Computed values

Calculations on Mg3N2 (magnesium nitride) (space group R-3m) with r²SCAN yield a formation energy per atom of -0.65 eV atom⁻¹. When Mg3N2 (cubic, Ia-3) is measured, the formation enthalpy is -461 kJ/mol.